Within DFT-HSE06, the Ta–Sr complex (Ta_Hf–Sr_Hf) in monoclinic HfO2 (charge 0, spin 1/2, about C1 symmetry, nucleus: Sr with 7 O at 2.32 to 2.47 Å, part of the defect, 2.37 Å from the atom with the most spin) (remark: the isotropic part lacks core polarization) is found to have a ⁸⁷Sr principal hyperfine coupling constant of smallest magnitude of -11.2 MHz, a principal HFCC A(⁸⁷Sr), intermediate in magnitude of -11.2 MHz and a strontium-87 hyperfine tensor eigenvalue with the largest absolute value of -27.5 MHz.
Within DFT-HSE06, the W–Sr complex (W_Hf–Sr_Hf) in ZrHfO4 (space group Pc) (polar orthorhombic phase, Hf and Zr in alternate (001) planes, charge +1, spin 1/2, about C1 symmetry, nucleus: Sr with 8 O at 2.31 to 3.04 Å, part of the defect, 2.32 Å from the atom with the most spin) (remark: this charge is never the stable one; the isotropic part lacks core polarization) is found to have a ⁸⁷Sr principal hyperfine coupling constant of smallest magnitude of -12.4 MHz, a principal HFCC A(⁸⁷Sr), intermediate in magnitude of -12.5 MHz and a strontium-87 hyperfine tensor eigenvalue with the largest absolute value of -33.1 MHz.